With r2SCAN meta-GGA, we obtain for BaC6 (space group P6_3/mmc) a mass density of 4.07 g/cm³, a decomposition energy (negative if stable) of -27 meV per atom, an atomization energy per atom of 6.96 eV per atom and a density of states at the Fermi level of 0.21 per eV per atom.
Calculations on Zr12CaC8O8 (space group R-3m) with r2SCAN meta-GGA yield a mass density of 5.49 g/cm³, a decomposition energy (negative if stable) of 98 meV per atom, an atomization energy per atom of 7.39 eV per atom and a density of states at the Fermi level of 0.09 per eV per atom.